Calculated properties

1. rhombohedral InBiPCl (space group R3m): r2SCAN+D3(BJ) (remark: doubtful: it includes the strain energy of another functional's geometry) enthalpy of formation -0.42 eV/atom
2. wurtzite CdTe(11-20) (space group P6<sub>3</sub>mc), 13.8 Å slab: r2SCAN meta-GGA EA 3.81 eV; vs measured: CdTe (zinc blende, F-43m): electron affinity = 4.28 eV (300 K)